First-principles data

rev-vdW-DF2//r2SCAN+rVV10 run on OH-terminated monoclinic HfO₂(1̄11) (2.3 terminal and 2.3 bridging OH nm⁻²), reaction MoOCl4 → MoOCl3* + Cl*, A = 1.31 nm² per cell (remark: not checked against measurements; other bonds change too) finished: energy of the adsorbed products relative to the separated reactants = -2.27 eV
r2SCAN+rVV10 run on Ru (0001), bare, reaction Ru(tmm)(CO)3 → Ru(tmm)(CO)2* + CO* (Ru(tmm)(CO)3 = tricarbonyl(trimethylenemethane)ruthenium) at a full inhibitor layer of (3-aminopropyl)triethoxysilane (bound by APTES → SiC9H22NO3* + ½ H2; 1.3 per nm²), A = 1.57 nm² per cell (remark: not checked against measurements; the inhibitors move aside, over an unknown barrier) finished: energy of the adsorbed products relative to the separated reactants = -3.36 eV